DFT results

| formula | case | method | remark | result |
|---|---|---|---|---|
| elementary step SiF2N(CH3)2* + * → SiFN(CH3)2* + F* on tetragonal WSi2(112) with Si termination | - | harmonic transition-state theory on RPBE//rev-vdW-DF2 | - | 200 °C forward rate constant, log10(k/s⁻¹) 6.5; 300 °C forward rate constant, log10(k/s⁻¹) 7.6; 400 °C forward rate constant, log10(k/s⁻¹) 8.4 |
| bare Mo(110) slab | reaction Mo(MeCp)(CO)2(NO) → O* + C8H7MoNO2* (Mo(MeCp)(CO)2(NO) = dicarbonyl(methylcyclopentadienyl)(nitrosyl)molybdenum) at a full inhibitor layer of (dimethylamino)trimethylsilane (bound by SiMe3(NMe2) → SiC5H14N* + ½ H2; 2.0 per nm²), less one molecule per cell,, surface cell area 1.54 nm², p = 10 Pa | transition-state theory on r²SCAN+rVV10 | not checked against measurements; an unconfirmed saddle; with estimated vibrations | common logarithm of the net per-site reaction rate in s⁻¹ at 150 °C, competition from other reactions ignored 4.2; common logarithm of the net per-site reaction rate in s⁻¹ at 250 °C, competition from other reactions ignored 4.2; common logarithm of the net per-site reaction rate in s⁻¹ at 350 °C, competition from other reactions ignored 4.1 |
| *CH3C(CH3)NC(CH3)NC(CH2)CH2 + *O → *CH3C(CH2)NC(CH3)NC(CH2)CH2 + *OH on Cu(111) | - | rev-vdW-DF2 | - | TS C···H distance (bond cleavage) 1.25 Å; hydrogen-oxygen distance in the activated complex (bond being formed) 1.40 Å; abs(ν_imag) at the TS, rigid slab 707 cm^-1; net charge on the adsorbate at the saddle point (Bader partitioning) -1.25 e; zero-point energy contribution to the forward activation barrier -0.12 eV |
| amorphous InGaZnO4 | In atom (bonded to 6 O; 2.67 Å from the defect) at interstitial H (charge -1; as a hydroxyl; nearest metals Ga at 2.5 Å, In at 2.7 Å, In at 2.9 Å, In at 2.9 Å and Zn at 3.0 Å) | LAK on r²SCAN geometries | such values missed their lab check, which had only other elements; a learned potential made the glass; it may ionize in a larger cell; metals trap two of the electrons, and in HSE06 such forms are almost never as stable as charge +1; includes a lasting rearrangement of the glass | C_Q(¹¹⁵In) -211 MHz |
| adsorbed PtF5 on Pt(111) | - | rev-vdW-DF2 | - | ZPE change on adsorption 0.01 eV; Bader net charge Q_ads -1.00 e; ΔΦ (after minus before adsorption) at one adsorbate per 1.29 nm² 1.44 eV; top harmonic vibrational frequency of the adsorbed species 554 cm^-1 |
| bare W(110) slab | reaction Ru(EtCp)2 → C14H17Ru* + H* (by C-H scission; Ru(EtCp)2 = bis(ethylcyclopentadienyl)ruthenium) at a full inhibitor layer of 3-hexyne (bound by hexyne → C6H9* + ½ H2; 3.4 per nm²), less one molecule per cell,, surface cell area 1.48 nm², p = 10 Pa | transition-state theory on rev-vdW-DF2//r²SCAN+rVV10 | not checked against measurements; with estimated vibrations | activation energy for reaction out of the adsorbed state from the Arrhenius equation at 250 °C 0.75 eV; log10(k/s⁻¹) from the adsorbed state at 250 °C 5.4; base-10 logarithm of the reverse rate coefficient in s⁻¹ at 250 °C -0.1; log10 γ (γ = reaction probability per collision) at 250 °C -6.6 |
| GaN | vacancy on the N sublattice (V_N), charge +2, spin 1/2, about C3v symmetry, nucleus: Ga with 4 N at 1.93 to 2.00 Å, 5.3 Å from the atom with the most spin, mean of 3 alike | PBEsol on HSE06 geometries | this charge is never the stable one; rough, as it's sensitive to the k-mesh; the isotropic part lacks core polarization | gallium-69 contact hyperfine constant 25.6 MHz; ⁶⁹Ga anisotropic hyperfine parameter b (A∥ = a + 2b) 1.26 MHz |
| the gas-phase ion-pair formation e⁻ + CBr3I → CBr2I⁺ + Br⁻ + e⁻ | - | ωB97M-V//ωB97X-D3(BJ) | not checked against measurements | thermochemical threshold at 0 K 6.65 eV |